Computed values

Within DFT-HSE06, Ti on Hf's site in monoclinic HfO2 in P21/c (net spin 0 μB at charge 0 and 1 μB at charge -1) is found to have a generalized coordinate change ΔQ, charge states 0/-1 of 1.57 amu^½ Å and a maximum atomic displacement between charge states 0 and -1 of 0.12 Å.